DFT-HSE06 gives GaHf5N4 in I4/m, No. 87 (at p = 6 GPa) a mean atomic volume of 12.8 A^3/atom.
B1WC gives Sr2LiPO in P4/mmm, No. 123 a calculated E_g of 0.77 eV.